compound	symmetry	theory	remark	enthalpy of mixing ΔH_mix from the Cmc21 end members CdHg₂S₃ and CdHg₂Se₃ [meV atom⁻¹]
triclinic Cd₂Hg₄Se₃S₃	P1	AM05	-	-0.267
monoclinic Cd₂Hg₄SeS₅	Cm	HSEsol	doubtful: it includes the strain energy of another functional's geometry	3.923